PBEsol on r²SCAN geometries predicts that an extra Ir atom in densified amorphous SiO2 (charge q = +1, EF − E_VBM = Eg/2, mean of the per-cell minimum-energy sites) (remark: not checked against measurements; the glass is a bond-switching model) has an incorporation energy with respect to bulk Ir of 6.05 eV and a dissolution energy with respect to a free Ir atom of -2.32 eV.

rev-vdW-DF2//r²SCAN+rVV10 predicts that a reconstruction of the F-bearing fluorinated (10-10) face of hexagonal wurtzite ZnO, with 2.2 O removed per nm² and 2 F put in place of each (periodic surface cell, 1.34 nm² in area) (remark: a rebuilt layer, which a real surface needn't reach) has a vacuum potential energy step change from the unmodified surface, relative to the deep-slab potential of 0.07 eV.

DD-PBE0 on r²SCAN geometries gives amorphous Al2O3 with one added Au atom (charge state +1, averaged over cells) (remark: not checked against measurements; a learned potential made the glass; a lower path may be missing) a migration energy barrier to a distance of 10 Å, referenced to the lowest site of 3.15 eV.

ωB97M-V//ωB97X-D3(BJ) predicts that the product complex of the gas-phase ligand exchange ReCl5 + AlH(CH3)2 → ReHCl4 + Al(CH3)2Cl (triplet) (remark: not checked against measurements; strong spin-orbit coupling is left out) has a ΔH_298 with respect to the isolated reactants of -227.3 kJ mol⁻¹.

ωB97M-V//ωB97X-D3(BJ) gives the product complex of the gas-phase abstraction Rh(EtCp)(chd) + F → Rh(cyclo[CH2CHCHCHCHCH])(EtCp) + HF (doublet; chd: 1,3-cyclohexadiene) (remark: not checked against measurements) a ΔH_298 with respect to the isolated reactants of -255.3 kJ mol⁻¹.

RPBE//rev-vdW-DF2 gives Cu(dmap)2 adsorbed on Al-terminated θ-CuAl2(001) precovered with 16.4 H per nm² (1.83 nm² cell, dmap: 1-dimethylamino-2-propoxide) (remark: the same calculation in rev-vdW-DF2 missed its lab check on clean surfaces; the surface itself rearranges; a bond is so stretched that an adsorbate may be little more than its pieces; the layer rearranges into a higher form than its reference, and a lower one may exist; an adsorbed state may be short-lived; it may split as it lands; may include a further rebuilding of the surface) an adsorbate binding energy (negative = attractive) of -0.65 eV and a ΔE_ads relative to the clean surface (positive = weaker adsorption) of 2.00 eV.

r²SCAN+rVV10//rev-vdW-DF2 gives the reaction Co(tmeda)Cl2* → Co(CH3N(CH3)CH2CHN(CH3)CH3)Cl2* + H* on Si-terminated CoSi2(111) precovered with 6.1 Co per nm² (1.49 nm² cell, tmeda: tetramethylethylenediamine) (remark: the same calculation in rev-vdW-DF2 missed its lab check on clean surfaces' barriers; the barrier may be too high, as the path starts above the reactants' lowest state; the clean surface was searched harder than the layer; the clean surface's value is doubtful) a ΔETS relative to the clean surface (gas-phase reference for both) of -0.20 eV.

ωB97M-V/SMD//B3LYP-D4 predicts that the aqueous cleavage of the Si-Si bond of SiHF-Si on an edge of a ten-atom cage cut from silicon and capped with H, as on a (100) face (a cluster model of silicon) by F⁻ with NH4⁺ (3 further explicit waters, etchant at 1 mol/L, its parts already together, associative path) (remark: this method missed its lab check; in ωB97M-V/SMD it lies below a neighboring minimum, so is no barrier from that side) has a ΔG(isolated reactants → TS3) at 25 °C with the Si-O bond forming in TS3 of 48.3 kJ mol⁻¹.

PBEsol ΔSCF on r²SCAN+rVV10 geometries predicts that a B atom (bonded to 4 H, and to Si of the surface) of intact adsorbed BH3 on Si(111):H with a single H on every topmost Si atom (surface concentration Γ = 0.87 nm⁻²) (remark: not checked against measurements) has a ΔBE(B 1s) vs. gas-phase BH3 (reference B bonded to 3 H) of -5.08 eV.

DD-PBE0 on HSE06 geometries gives C on O's site next to Sr on Hf's site in HfZrO4 (Pc) (polar orthorhombic phase, Hf and Zr in alternate (001) planes, charge -1, spin 1/2, on the O site with 2 Hf and 1 Zr at a mean 2.11 Å, about C1 symmetry, nucleus: Hf with 7 O at 1.99 to 2.60 Å and 1 C at 2.17 Å, 2.17 Å from the atom with the most spin) (remark: the isotropic part lacks core polarization) an isotropic hyperfine coupling constant of ¹⁷⁷Hf of 7.70 MHz and a dipolar ¹⁷⁷Hf hyperfine coupling constant T (A∥ = a_iso + 2T) of 3.39 MHz.

HSE06 on r²SCAN geometries predicts that a Ga atom (bonded to 5 O; 2.81 Å from the defect) at interstitial H (charge +1; as a hydroxyl; nearest metals Ga at 2.4 Å, Ga at 2.5 Å, Ga at 2.6 Å, In at 2.8 Å and Ga at 2.8 Å) in amorphous oxide of In and Ga in the atomic ratio 1:5 (remark: such values missed their lab check; a learned potential made the glass) has a ⁷¹Ga C_Q of -14.7 MHz.

HSE06 on r²SCAN geometries gives an O atom (bonded to 1 Ga and 2 Zn; 3.02 Å from the defect) at an O vacancy with one H 3.6 Å away (charge -1; as H on metal; the missing O was bonded to 3 In and 1 Ga; the metals nearest to the vacant site are Zn at 1.5 Å, Ga at 1.6 Å, In at 2.5 Å, Zn at 2.8 Å and Zn at 3.5 Å) in amorphous mixed oxide of indium, gallium and zinc in the atomic proportions 3:1:2 (remark: such values missed their lab check; a learned potential made the glass; it may ionize in a larger cell; metals trap two of the electrons, and in HSE06 such forms are almost never as stable as charge +1) a ¹⁷O C_Q of 5.26 MHz.

rev-vdW-DF2 predicts that the band of the Mo-Cl stretch of Cl bonded to Mo (one mode per cell) at the reacting site after the step MoO2Cl2 → MoOCl2* + O* on bare Al(111) (1.1 nm² cell) (remark: not checked against measurements; the product may have lower forms) has an IR band intensity per simulation cell (electric field along the surface normal) of 4.0 km/mol.

DD-r²SCAN + one-dimensional multiphonon theory with HSE06 coupling predicts that Al on Zn's site next to Li on Zn's site in InGaZnO4 (P2/m) (with its cations ordered, net spin 1 μB at charge +1 and 0 μB at charge 0) (remark: from an extrapolated curve; other routes probably dominate; such values missed their lab check badly, and real capture can be far faster) has a direct multiphonon hole capture cross-section at 300 K, charge state 0 of 4.6e-17 cm².

RPBE//rev-vdW-DF2 predicts that the reaction Mo(CH2CHCH2)Cp(CO)2* → Mo(CH2CHCH2)Cp(CO)* + CO* on Mo(321) precovered with 10.8 H per nm² (1.67 nm² cell) (remark: an adsorbate's ring lies on the surface, and has nearly left its metal; the saddle has no imaginary mode on a rigid slab; the reactant is unbound in this method, so this means little; the top lies below the separated reactants or products) has an activation energy (Ea) relative to the adsorbed reactant state of -0.02 eV.

r2SCAN gives an O atom (bonded to 2 In and 2 Zn; 3.23 Å from the defect) at interstitial H (charge -1; as H on metal; nearest metals Zn at 1.6 Å, In at 2.2 Å, Zn at 2.4 Å, In at 3.1 Å and Zn at 3.1 Å) in amorphous oxide of In and Zn in the atomic ratio 1:2 (remark: not checked against measurements; a learned potential made the glass; usually not the lowest form at this charge; without the cell's charged background, about 0.2 eV higher per unit of positive charge; with the core hole its sign may differ) an initial-state oxygen 1s core-electron binding energy minus its mean value in the film without defects of 0.10 eV and an initial-state oxygen 1s core-electron binding energy minus that of the same atom without the defect of 0.05 eV.

optB88-vdW//rev-vdW-DF2 gives the elementary step H2O(ads) + F(ads) → HF(ads) + OH(ads) on η2-CuAl(001) (Al/Cu termination, axes b < c < a) (remark: not checked against measurements) a surface reaction energy ΔE, each adsorbate in its own cell of 0.83 eV.

r²SCAN+rVV10 gives B2H6 on the bare copper (100) surface (non-dissociative adsorption, θ = 0.99 nm⁻²) a total Bader charge summed over the adsorbate atoms, net of nuclear charge of -0.06 e and a change in surface work function due to the adsorbate of -0.37 eV.

ωB97M-V/C-PCM//B3LYP-D4 gives the aqueous cleavage of the Si-Sb bond of SiH2(OH)-SbH2 (a cluster model of antimony-doped silicon) by water (helped by H3PO4) (1 M etchant, +3 explicit H2O, direct reaction, no adduct formed) (remark: this method missed its lab check) a Gibbs free energy of association of the separated reactants into the reactant complex at 25 °C of 30.9 kJ mol⁻¹, a Gibbs free energy of the first transition state (Si–O formation, Si–Sb cleavage and H transfer) relative to the separated reactants at 25 °C of 75.1 kJ mol⁻¹, a free energy at 25 °C of the bond-cleaved intermediate with a new group on the centre, relative to the isolated reactants of 53.4 kJ mol⁻¹, a Gibbs free energy change from the isolated reactants to the second transition state (hydrogen transfer) at 25 °C of 65.1 kJ mol⁻¹ and a G(product complex) − G(separated reactants) at 25 °C of -48.0 kJ mol⁻¹.

PBEsol on HSE06 geometries predicts that yttrium at the silicon position (Y_Si) in zinc-blende SiGe (an ordered alloy, charge 0, spin 1/2, about Cs symmetry, nucleus: Ge with 3 Si at 2.37 to 2.39 Å and 1 Y at 2.82 Å, part of the defect and with the most spin) (remark: sensitive to the k-mesh) has a Voronoi spin population of the atom of 0.155 electrons.

r²SCAN on r²SCAN+rVV10 geometries gives a free-standing (101) slab of tetragonal (P42/nmc) ZrO2 with 6 cation layers (indexed on a 3.6 × 3.6 × 5.2 Å cell, with 2 H2O taken up on each face, doped with 1 Al for Zr and 1 interstitial H per 45 Å² cell, dopants in the outermost cation layer) (remark: the same calculation in r2SCAN+rVV10 missed its lab check; the doped film is only metastable with the dopants in the middle) a segregation energy relative to the film center (negative = favorable) of -1.427 eV per Al.

harmonic transition-state theory on optB88-vdW//rev-vdW-DF2 predicts that the step in which adsorbed Al(C2H5)3 and adsorbed RuCl4 react to give adsorbed Al(C2H5)3Cl and adsorbed RuCl3 on Al/Ru-terminated RuAl(110) (remark: the same calculation in rev-vdW-DF2 missed its lab check on barriers; a bond is so stretched that an adsorbate may be little more than its pieces; close to its periodic image, so may depend on the cell's size; the path's real top is probably higher; only an estimate, as no saddle converged; further bonds break past the saddle) has a base-10 logarithm of the per-site reverse rate constant in s⁻¹ at 300 °C and unit coverages of 5.7.

TASK gives a near-interfacial As vacancy in the Al2O3/InAs(001) heterostructure (In-terminated substrate) (8.2 Å into the InAs from interface 2, the lower cation-terminated (001) face of InAs against Al2O3, at a site bonded to 4 In) (remark: one site in one model; a charge may be bound only by the small cell; the same calculation in HSE06 missed its lab check) an effective correlation energy U (negative for negative-U behavior), charge state -1 of 1.10 eV.

transition-state theory on HSE06-D3(BJ)//r²SCAN+rVV10 predicts that the reaction O-H* + O-La(iPrCp)2* → (O)2La(iPrCp)* + iPrCpH (later ligand exchange; following O-H* + La(iPrCp)3 → O-La(iPrCp)2* + iPrCpH; the grafted La is bonded to one O and two OH of the surface) on hydroxyl-covered (0001) face of hexagonal La2O3 with an areal density of 10.0 OH nm⁻² (slab model with a 1.20 nm² lateral cell) (remark: r2SCAN+rVV10 missed its lab check on barriers; the products lie above the transition state) has a log10 of k in 1/s for the activated step at a temperature of 100 °C of -0.1, a log10 of k in 1/s for the activated step at a temperature of 200 °C of 2.6, a log10 of k in 1/s for the activated step at a temperature of 300 °C of 4.4 and a log10 of k in 1/s for the activated step at a temperature of 400 °C of 5.6.